Computed values

Q: What does r2SCAN+rVV10 give for the reaction Ga(NH2)* + 2 F* → Ga vacancy + GaF2(NH2)(g) at a top Ga atom (originally bonded to 5 F) on fivefold-coordinated site on GaF3(01-12) (surface unit cell of 2.01 nm²) (remark: not checked against measurements)?
A: The energy change on desorption of the etch product is 5.39 eV.

Q: What does RPBE on rescaled r2SCAN geometries give for the Ti-B pair (Ti on Ru's site and interstitial B) in Ru in P63/mmc (96-site supercell, 3.57 Å apart, sharing 2 host neighbours, B beside 6 Ru) (remark: not checked against measurements)?
A: The binding energy of the complex (positive if association is favoured) is 0.080 eV.

Task: estimate the r2SCAN+rVV10 result for antipolar o-ZrO2 (Pbca) (film constrained in plane to the (011) net of the polar phase, biaxially strained by 0%, in its own energetically favored orientation) (remark: not checked against measurements).
Answer: calculated VBM–CBM gap 4.36 eV

Task: estimate the HISS result for a pair made of the H interstitial and an O self-interstitial in bixbyite In2O3 (spin magnetic moments of 1 and 0 μB in charge states +2 and +1, respectively, metastable in charge state +2) (remark: the pair isn't bound at some charges).
Answer: offset ΔQ of the potential energy curve minima for charge states +2 and +1 3.12 amu^½ Å and peak atomic displacement for the +2/+1 charge-state pair 0.44 angstrom